tin on the indium site with added hydrogen near the interface of a-HfO2 on a-In2O3, 6.6 angstroms inside the In2O3 (amorphous) from interface 1
functional: HISS
remark: one site in one model; shallow levels aren't counted
q for E_VBM ≤ EF ≤ E_CBM in a-In2O3: 2 e